Computed values

When the Nb-Ti-Mo compound Nb2Ti3Mo4 (P-3m1) is calculated with PBEsol, the lowest optical phonon at the zone centre (negative if imaginary) is 110.0 cm⁻¹.
When FeCo3Pd4Ni6 (Pm) is calculated with EAM (force field), the lowest optical phonon at the zone centre (negative if imaginary) is 46.89 cm⁻¹.
When hexagonal close-packed Ta is calculated with LDA (remark: doubtful), the lowest optical phonon at the zone centre (negative if imaginary) is -59.91 cm⁻¹.
We ran SevenNet-0 (machine-learned potential) on the cadmium iridium fluoride CdIrF6 (R-3) and found that its lowest optical phonon at the zone centre (negative if imaginary) is 98.14 cm⁻¹.
When CaCdOS (P6_3mc) is calculated with MACE-MPA-0 (machine-learned potential), the lowest optical phonon at the zone centre (negative if imaginary) is 47.49 cm⁻¹.
When the Ru-Co-Pt-Ni compound Ru2CoPtNi2 (P4mm) is calculated with PET-OMat-S (machine-learned potential), the lowest optical phonon at the zone centre (negative if imaginary) is 84.38 cm⁻¹.
When Ag2Se3Si (Cmc2_1) is calculated with SevenNet-0 (machine-learned potential), the lowest optical phonon at the zone centre (negative if imaginary) is 21.43 cm⁻¹.
When the indium gallium aluminum arsenide In3GaAl3As7 (R3m) is calculated with PET-OMAD-S+D3(BJ) (machine-learned potential), the lowest optical phonon at the zone centre (negative if imaginary) is 25.83 cm⁻¹.